{"compound": "(110)-oriented Ba3Mg2 surface", "space_group": "No. 123", "system": "9.1 Å film", "method": "DFT-PBEsol", "surface formation energy [J/m2]": 0.44}
{"compound": "Sc4C2SbTe", "space_group": "P-6m2", "system": "(11-20) surface, 6.9 Å film", "method": "DFT-HSE06", "E_vac − E_CBM [eV]": 3.23}
{"compound": "(11-20)-oriented NbAu2Ag surface", "space_group": "No. 160", "system": "4.4 Å film", "method": "DFT-r2SCAN", "DOS within ~0.2 eV of E_F [states/eV per atom]": 0.606}
{"compound": "Ru3PtPd2Si3", "space_group": "No. 6", "system": "Ag_Pt center, 1 in 4", "method": "MACE-MPA-0 (machine-learned potential)", "remark": "doubtful: it relaxed to a cell whose proportions differ from the given one's by over 8%", "energy of substitution [eV]": 1.56}